Calculated properties

## (11-22) hcp hafnium metal surface (space group P63/mmc)
r2SCAN results
γ_surf: 2.20 J/m²

## Sr2Bi2S5 (space group P-3m1)
r2SCAN+rVV10 results
energy to create one sulfur vacancy on a crystal facet: 1.98 eV

## Ba3Ag4Cd4 (space group Immm)
r2SCAN results
volume per atom: 29.5 A^3/atom

## rock-salt lanthanum monoarsenide
r2SCAN+rVV10 results
enthalpy of formation: -1.83 eV/atom
observed: formation enthalpy = -73 kcal/mol (NaCl structure)